Simulation summary

Compound	Case	Theory	Remark	Thermodynamic threshold (T = 0 K) [eV]
the gas-phase dissociative electron attachment e⁻ + B(CO) → B⁻ + CO	-	PBE0-D3(BJ)//ωB97X-D3(BJ)	not checked against measurements	1.16
the gas-phase dissociative electron attachment e⁻ + SnMe(OMe)2 → Sn(OMe)2⁻ + CH3	-	B2GP-PLYP-D3(BJ)//ωB97X-D3(BJ)	not checked against measurements	0.04
the gas-phase ion-pair formation e⁻ + NBr3 → NBr2⁺ + Br⁻ + e⁻	-	CCSD(T)//ωB97X-D3(BJ)	not checked against measurements	7.44
Cl⁻ + NbCl2⁺ ion-pair channel of gas-phase NbCl3 under electron impact	-	ωB97M-V//ωB97X-D3(BJ)	not checked against measurements	8.76
dissociative attachment of a free electron to PtBr3 (gas phase, products PtBr2⁻ and Br)	-	B2GP-PLYP-D3(BJ)//ωB97X-D3(BJ)	not checked against measurements	-1.85
gas-phase ion-pair formation e⁻ + FeCp(OH) → Fe(OH)⁺ + Cp⁻ + e⁻	-	r2SCAN-D4//ωB97X-D3(BJ)	not checked against measurements	9.55
gas-phase dissociative electron attachment e⁻ + As(tBu)Cl2 → AsCl2 + tBu⁻	-	PBE0-D3(BJ)//ωB97X-D3(BJ)	not checked against measurements	2.59
the gas-phase ion-pair formation e⁻ + RuCl(OH) → Ru(OH)⁺ + Cl⁻ + e⁻	-	B2GP-PLYP-D3(BJ)//ωB97X-D3(BJ)	not checked against measurements	8.30
gas-phase dissociative ionization e⁻ + GaMe(NH2)2 → Ga(NH2)2 + CH3⁺ + 2 e⁻	-	PBE0-D3(BJ)//ωB97X-D3(BJ)	not checked against measurements	13.25
the gas-phase ion-pair formation e⁻ + PdCl2(PMe3) → PdCl2⁻ + PMe3⁺ + e⁻	-	ωB97M-V//ωB97X-D3(BJ)	not checked against measurements	6.61
reaction ZnCl(NC4H8)(g) + e⁻ → Zn(NC4H8)(g) + Cl⁻(g)	ligand: pyrrolidino	ωB97M-V//ωB97X-D3(BJ)	not checked against measurements	1.03
the gas-phase dissociative electron attachment e⁻ + MoOFCl → MoOCl⁻ + F	-	PBE0-D3(BJ)//ωB97X-D3(BJ)	not checked against measurements; a ground state's spin is unsure	4.22